Calculated properties

With r2SCAN+rVV10, we obtain for K3CeSn2Se6 (C2/m) a states at Fermi level with spin-orbit coupling of 0.56 per eV per atom.
With r2SCAN, we obtain for Al3Pt2Ru (P4/mmm) a states at Fermi level with spin-orbit coupling of 0.23 per eV per atom and a cohesive energy with spin-orbit coupling of 5.49 eV/atom.